Q: What does SevenNet-l3i5 (machine-learned potential) give for rhombohedral IrCo (R-3m) (biaxial ε∥ = -2.25%, (0001) plane) (remark: not the ground state)?
A: The atomic volume is 12 Å^3/atom.

Q: What does GFN1-xTB (tight binding) give for B6N3AsP2 (Cm) (+1% biaxial strain in the (001) plane)?
A: The atomic volume is 9 Å^3/atom.